Task: estimate the HSE06 result for Ge4SSe2Te (Pm).
Answer: computed band-gap energy 1.03 eV

Q: What does PBEsol give for a two-dimensional structure of Fe2SbPSe6 (ε_biax = +3% in plane)?
A: The mean nearest-neighbor separation is 2.341 Å, the thickness excluding van der Waals radii is 3.222 Å, the smallest first-neighbour distance of antimony is 2.567 Å and the maximum first-shell bond length around antimony is 2.762 Å.

Q: What does PBE give for BaSrHf2O6 (P4/mmm)?
A: The ΔHf is -3.39 eV atom⁻¹.

Q: What does BLYP give for Cu2CdWO4 (I4mm) (pressure: 16 GPa) (remark: doubtful)?
A: The computed band-gap energy is 1.31 eV.

Q: What does HSE06@PBE give for Ga2SeS (P-6m2) (ε_[11-20] = -0.8%, uniaxial)?
A: The computed band-gap energy is 1.85 eV.

Q: What does PBEsol give for CdMg2ZnO4 (Amm2) ((001) plane strained biaxially by +1.2%)?
A: The ΔE vs. the undeformed cell is 1.940 meV per atom and the average in-plane stress (tensile positive) is 2.033 GPa.

Task: estimate the PET-OMat-S (machine-learned potential) result for CoZnSiO4 (Imma).
Answer: incompressibility 167 GPa

Task: estimate the LDA result for PbSi7C8 (P3m1) (ε_[0001] = -0.75%, uniaxial).
Answer: mean transverse strain ε_trans 0.091 %

Q: What does PBE give for HfNb2C3 (C2/m) (C2/m ordering, 39% unlike pairs)?
A: The DOS near EF (about ±0.4 eV) is 0.310 states/eV per atom and the relative energy taking the C2/m atomic ordering with 44% unlike-species pairs as zero is 4.404 meV per atom.

Task: estimate the PBEsol result for In3As2Sb (I-4m2).
Answer: density 5.623 g/cm³, mean nearest-neighbor separation 2.681 Å, lattice parameter a 4.418 Å, c-axis lattice parameter 18.64 Å and average distance from the In site to its 4 nearest neighbors 2.702 Å

Task: estimate the PBE+D3(BJ) result for ReSSe (P-6m2) (at the lattice parameters of WSSe).
Answer: net magnetic moment μ 0.07 μB per atom

Task: estimate the r²SCAN+rVV10 result for WMoS2Se2 (P3m1) ((0001) plane strained biaxially by -2%) (remark: without LO-TO splitting).
Answer: highest phonon wavenumber at q = 0 (without LO–TO splitting) 451 cm-1

Q: What does PBEsol give for Al2NP (P-4m2) ((110) plane strained biaxially by +0.8%)?
A: The cell volume per atom is 15.0 Å3/atom.

Task: estimate the HSEsol result for W2Se3Te (Pmc21) (remark: doubtful: it includes the strain energy of another functional's geometry).
Answer: energy relative to the ordered Pmn21 structure -1.464 meV per atom

Task: estimate the HSE06@PBE result for cubic perovskite CaSnO3.
Answer: computed direct band gap 4.056 eV

Task: estimate the PBE result for SnGe3Si2N8 (Pm) (shear strain of +3% between the [001] and [010] directions).
Answer: mean nearest-neighbor separation 1.802 Å, smallest first-neighbour distance of nitrogen 1.702 Å and maximum first-shell bond length around nitrogen 2.033 Å